DFT results

## FeNi5Ga2 (space group I4/mmm)
DFT (r2SCAN) results
remark: doubtful: the cell and its end members may not have kept one structure
energy of mixing from Fe3Ga and Ni3Ga in the Pm-3m structure: 14.57 meV/atom